Calculated properties

Q: What does DFT (LDA) give for intermetallic Au3Ag2 (C2/m, #12) (remark: doubtful: it includes the strain energy of another functional's geometry)?
A: The formation enthalpy is -0.02 eV per atom.

Q: What does MACE-MPA-0+D3(BJ) (machine-learned potential) give for Sn2Mg2GeO8 (C2, #5)?
A: The formation enthalpy is -2.18 eV per atom.

Q: What does MS0 give for intermetallic ScNb4Cu (P4/mmm, #123)?
A: The formation enthalpy is 0.14 eV per atom.

Task: estimate the BEEF-vdW result for the rubidium phosphide RbP3 (I4/mcm, #140).
Answer: formation enthalpy 0.00 eV per atom